Simulation summary

We ran rev-vdW-DF2 on hafnium incorporated on the zirconium sublattice (site 2 of 3) in Zr3S2Te4 (space group P3m1) (1 in every 12 substituted) (remark: doubtful) and found that its D(E) averaged from about 0.4 eV below to about 0.4 eV above EF is 0.294 states/eV per atom.
When barium incorporated on the lanthanum sublattice in La2Ni2Au (space group Cmmm) (with 12.5% barium) is calculated with PBEsol, the D(E) averaged from about 0.4 eV below to about 0.4 eV above EF is 0.747 states/eV per atom.
We ran BEEF-vdW on silicon incorporated on the aluminum sublattice (5-fold site) in CaZn2Al2 (space group Cmme) (1 in every 12 substituted) and found that its D(E) averaged from about 0.4 eV below to about 0.4 eV above EF is 0.323 states/eV per atom.
When molybdenum incorporated on the chromium sublattice in HfZrCr4 (space group F-43m) (1 in every 16 substituted) is calculated with LDA, the D(E) averaged from about 0.4 eV below to about 0.4 eV above EF is 0.795 states/eV per atom.
We ran HSE06 on Fe2Co3Ga (space group C2/m) and found that its D(E) averaged from about 0.4 eV below to about 0.4 eV above EF is 0.322 states/eV per atom, its spin polarization near EF is -27.95 % and its largest local spin magnetic moment μ_spin is 3.220 μB.
We ran rev-vdW-DF2 on lanthanum incorporated on the tantalum sublattice (site 2 of 3) in 4Ha-TaSe2 (1 in every 16 substituted) (remark: doubtful: the cells may differ in a second way, such as a distortion that only some of them made, so their differences needn't come from the stated change) and found that its D(E) averaged from about 0.4 eV below to about 0.4 eV above EF is 0.614 states/eV per atom.
We ran WC on cadmium incorporated on the calcium sublattice in Ca2PdZn4Si3 (space group P-4m2) (1 in every 8 substituted) and found that its D(E) averaged from about 0.4 eV below to about 0.4 eV above EF is 0.322 states/eV per atom.
When a neutral vacancy on the silver sublattice (next to 2 Ag and 11 Co) in Co5NiAg2 (space group Cm) (periodic cell with 24 atoms) is calculated with HSE06, the D(E) averaged from about 0.4 eV below to about 0.4 eV above EF is 0.284 states/eV per atom, the spin polarization near EF is -24.18 %, the total spin magnetic moment of the cell is 32.26 μB and the largest local spin magnetic moment μ_spin is 2.156 μB.
We ran r2SCAN on a neutral vacancy on the rhodium sublattice (8-fold site) in Rh3CuAl2 (space group P4/mmm) (periodic cell with 24 atoms) and found that its D(E) averaged from about 0.4 eV below to about 0.4 eV above EF is 0.464 states/eV per atom.
When a neutral Ir vacancy in HfZrIr4Zn2 (space group P4/mmm) (32-atom cell) is calculated with r²SCAN+SOC, the D(E) averaged from about 0.4 eV below to about 0.4 eV above EF is 0.244 states/eV per atom.
We ran PBEsol on aluminum incorporated on the indium sublattice in ScIn2Hf4N7 (space group C2/m) (1 in every 4 substituted) and found that its D(E) averaged from about 0.4 eV below to about 0.4 eV above EF is 0.170 states/eV per atom.
When Zr2PdGe2 (space group C2/m) is calculated with r²SCAN+D3(BJ)-ATM, the D(E) averaged from about 0.4 eV below to about 0.4 eV above EF is 0.449 states/eV per atom.
When Y5Si3 (space group P63/mcm) is calculated with optB88-vdW, the D(E) averaged from about 0.4 eV below to about 0.4 eV above EF is 0.644 states/eV per atom.
When a neutral C interstitial in W2Si (space group I4/mcm) (24-atom cell) is calculated with HSE06, the D(E) averaged from about 0.4 eV below to about 0.4 eV above EF is 0.419 states/eV per atom.
We ran LDA on V5Al2C3 (space group R-3m) and found that its D(E) averaged from about 0.4 eV below to about 0.4 eV above EF is 0.522 states/eV per atom.
When gallium incorporated on the aluminum sublattice in Ti3AlC (space group Pm-3m) (1 in every 8 substituted) is calculated with r²SCAN+rVV10+SOC, the D(E) averaged from about 0.4 eV below to about 0.4 eV above EF is 0.628 states/eV per atom.
When ZrTiMo2C4 (space group P-1) is calculated with optPBE-vdW, the D(E) averaged from about 0.4 eV below to about 0.4 eV above EF is 0.349 states/eV per atom.
When Ca2Ir5B4 (space group Fmmm) is calculated with PBEsol, the D(E) averaged from about 0.4 eV below to about 0.4 eV above EF is 0.338 states/eV per atom.
We ran GAM on titanium incorporated on the manganese sublattice (8-fold site) in MnFe5Ge3 (space group P-31m) (1 in every 4 substituted) and found that its D(E) averaged from about 0.4 eV below to about 0.4 eV above EF is 0.908 states/eV per atom, its spin polarization near EF is -43.58 %, its total spin magnetic moment of the cell is 48.64 μB and its largest local spin magnetic moment μ_spin is 2.755 μB.
When YTiAu6 (space group Pmm2) is calculated with PBEsol, the D(E) averaged from about 0.4 eV below to about 0.4 eV above EF is 0.494 states/eV per atom.
We ran PBEsol on sodium incorporated on the calcium sublattice (site 1 of 2) in Ca2Al3Si4 (space group P2_1) (1 in every 8 substituted) and found that its D(E) averaged from about 0.4 eV below to about 0.4 eV above EF is 0.352 states/eV per atom.
We ran LDA on Ru2Ni3Al2Si3 (space group Amm2) and found that its D(E) averaged from about 0.4 eV below to about 0.4 eV above EF is 0.316 states/eV per atom.
We ran PBEsol on Pd5AuAs (space group P4/mmm) and found that its D(E) averaged from about 0.4 eV below to about 0.4 eV above EF is 0.544 states/eV per atom.
When a neutral Ge-on-Pt antisite (site 3 of 3) in Ca2Pt4NiGe3 (space group P-4m2) (30-atom cell) is calculated with HSE06, the D(E) averaged from about 0.4 eV below to about 0.4 eV above EF is 0.423 states/eV per atom.